Calculated properties

crystal	symmetry	system	theory	computed direct band gap [eV]	lab value
Ga2PAs	Pmn2_1	(100) face, 7.9 Å film	revPBE+D3(BJ)	1.840	GaP0.5As0.5 (alloy, F-43m): smallest direct gap 2.04 eV (polycrystal, 1e+17 carriers per cm³, 300 K, electroreflectance)